Computed values

We ran AM05 on Li2ScGaSe4 (space group I-4) (remark: doubtful: it includes the strain energy of another functional's geometry) and found that its formation enthalpy is -1.11 eV per atom.
We ran DFT-PBEsol on LaPdGa6 (space group P4/mmm) and found that its formation enthalpy is -0.56 eV per atom.
We ran hybrid DFT (HSE06) on Ti4ZnC2Sb (space group P-6m2) (remark: doubtful: it includes the strain energy of another functional's geometry) and found that its formation enthalpy is -0.71 eV per atom.
We ran SOGGA on TiRh (space group Cmmm) and found that its formation enthalpy is -0.75 eV per atom. Experiment gives TiRh (phase not stated) a formation enthalpy of -143 kJ/mol (calorimetry at 1400 K, high-temperature mixing calorimetry).
When Sc3PdGa2 (space group P4/mmm) is calculated with optB88-vdW (remark: doubtful: it includes the strain energy of another functional's geometry), the formation enthalpy is -0.73 eV per atom.
We ran DFT (r2SCAN) on CsK3Au2Bi2 (space group Pm) and found that its formation enthalpy is -0.52 eV per atom.
We ran vdW-DF2 on As2S3 (space group Pnma) and found that its formation enthalpy is -0.20 eV per atom. Experimentally, As2S3 (α, orpiment, P21/c) has a formation enthalpy of -85.8 kJ/mol, or -0.178 eV/atom (298.15 K).
When ZrMoSi (space group Pnma) is calculated with OFR2 (remark: doubtful: it includes the strain energy of another functional's geometry), the formation enthalpy is -0.73 eV per atom.
When K2NaAuO (space group P4/mmm) is calculated with PBEsol+D3, the formation enthalpy is -0.72 eV per atom.
We ran optB86b-vdW on LaFeGe (space group I41md) (remark: not the ground state; doubtful: it includes the strain energy of another functional's geometry) and found that its formation enthalpy is -0.37 eV per atom.
We ran SCAN on SrAg2Se2 (space group P-3m1) and found that its formation enthalpy is -0.98 eV per atom.
When ordered Mg0.5Hg0.5O (space group R-3m) is calculated with RPA@r²SCAN (remark: doubtful: it includes the strain energy of another functional's geometry), the formation enthalpy is -1.70 eV per atom.